| compound | space group | case | functional | remark | result |
|---|---|---|---|---|---|
| ordered MnSe0.25Te0.75 | No. 187 | - | AM05 | not the ground state | computed band gap E_g 0.00 eV |
| Nb2Se5 | I4/mmm | - | MACE-MPA-0 (machine-learned potential) | - | mean atomic volume 40.6 Å³ per atom |
| W4BS | No. 119 | - | DFT-PBE | - | formation energy from the elements 0.40 eV/atom |
| stannite HgCu2SiTe4 | - | - | SevenNet-0 (machine-learned potential) | - | mean atomic volume 28.7 Å³ per atom |
| MgCaPBr | No. 160 | - | DFT (LDA) | - | computed band gap E_g 1.76 eV |
| NaCl-type BaTe | - | - | DFT-PBEsol | - | ε(0) 12.7 |
| NiPtHf2Ge2 | No. 115 | +2% (001) biaxial strain | DFT-r2SCAN | - | mean atomic volume 18.2 Å³ per atom |
| SnZrS2Se2 | - | isolated sheet, in-plane ε_xx = ε_yy = +1% | DFT-PBE | - | ionization potential 6.29 eV |
| KAg2BN2 | I4/mmm | - | PET-OMat-S (machine-learned potential) | - | single-crystal elastic constant C11 63.32 GPa; single-crystal elastic constant C12 66.54 GPa; single-crystal elastic constant C13 60.07 GPa; single-crystal elastic constant C33 114.7 GPa; single-crystal elastic constant C44 10.04 GPa |
| Sr3SiS | No. 156 | under an applied pressure of 2 GPa | DFT-PBEsol | - | length of lattice vector a 4.747 angstrom; unit-cell parameter c 7.659 angstrom; crystallographic density D_x 3.588 g/cm3; mean nearest-neighbour distance 3.000 angstrom; minimum distance from S to its nearest neighbors 3.029 angstrom; d_max from S to its first coordination shell 3.052 angstrom |
| PbCdNa2O4 | No. 119 | under an applied pressure of 3 GPa | DFT-PBEsol | - | length of lattice vector a 4.610 angstrom; unit-cell parameter c 9.460 angstrom; crystallographic density D_x 7.098 g/cm3; mean nearest-neighbour distance 2.215 angstrom |
| TaRuCoAl | P4mm | +0.75% biaxial strain in the (001) plane | DFT-PBEsol | - | length of lattice vector a 3.090 angstrom; unit-cell parameter c 5.765 angstrom; crystallographic density D_x 11.10 g/cm3; mean nearest-neighbour distance 2.597 angstrom; minimum distance from Co to its nearest neighbors 2.585 angstrom; d_max from Co to its first coordination shell 3.090 angstrom |